Calculated properties

Q: What does HSE06 give for Hf on Al's site next to Mg on Al's site in θ-Al2O3 [C2/m] (charge -1, spin 1/2, on the Al site with 6 O at a mean 1.93 Å and the Al site with 6 O at a mean 1.93 Å, about C1 symmetry, nucleus: O with 2 Al at 1.75 to 1.82 Å and 1 Hf at 2.05 Å, 2.05 Å from the atom with the most spin)?
A: The principal component of A(¹⁷O) with the smallest absolute value is -22.6 MHz, the ¹⁷O HFC principal value A_ii (second largest in magnitude) is -23.2 MHz, the largest-magnitude principal value of the ¹⁷O hyperfine tensor is -48.1 MHz and the core contribution to the ¹⁷O Fermi contact term is 4.81 MHz.